Calculated properties

Al₀.₈₁₂₅Ga₀.₁₈₇₅As₀.₃₁₂₅P₀.₆₈₇₅/Ge heterojunction on a (110) Ge substrate by HSE06+SOC → band offset VBM(Al₀.₈₁₂₅Ga₀.₁₈₇₅As₀.₃₁₂₅P₀.₆₈₇₅) − VBM(Ge) -1.35 eV, calculated energy gap of Al₀.₈₁₂₅Ga₀.₁₈₇₅As₀.₃₁₂₅P₀.₆₈₇₅ 1.98 eV, calculated energy gap of Ge 0.716 eV
V5CoSi2 [P-4m2] by r2SCAN meta-GGA → shear modulus of elasticity 124 GPa, Young's modulus (Y) 312 GPa
Lu(101̄0) [P6₃/mmc]/LaAlO₃(100) [Pm3̄m] interface by r2SCAN+rVV10 with HSE06 band edges (remark: this method failed a lab check: a barrier's change between two metals on one substrate) → barrier height Φ_Bn 0.515 eV, barrier height Φ_Bp 4.35 eV
MoO₂(101) [P4₂/mnm]/AlSb(110) [F4̄3m] interface by r2SCAN+rVV10 with HSE06 band edges (remark: this method failed a lab check: a barrier's change between two metals on one substrate) → barrier height Φ_Bn 1.16 eV, barrier height Φ_Bp 0.391 eV
Pt3InSn [R-3m], (0001) surface by r2SCAN meta-GGA → E_vac − E_F 4.62 eV
Ag₂F(101̄0) [P3̄m1] on an InN(112̄0) [P6₃mc] substrate by r2SCAN+rVV10 → d_min (film–substrate) 2.11 Å, interfacial dipole -0.126 eV
Ge/Si₁₋ₓGeₓ (x = 0.625) heterojunction on a (001) Si substrate by HSE06+SOC → band offset CBM(Si₀.₃₇₅Ge₀.₆₂₅) − CBM(Ge) -0.169 eV, band offset VBM(Ge) − VBM(Si₀.₃₇₅Ge₀.₆₂₅) 0.406 eV, calculated energy gap of Ge 0.455 eV, calculated energy gap of Si₀.₃₇₅Ge₀.₆₂₅ 0.693 eV
CaHCl(001) [P4/nmm]/CuBSe₂(101) [I4̄2d] interface by r2SCAN+rVV10 with HSE06 band edges → band offset VBM(CaHCl) − VBM(CuBSe₂) -2.43 eV, band offset CBM(CaHCl) − CBM(CuBSe₂) 0.151 eV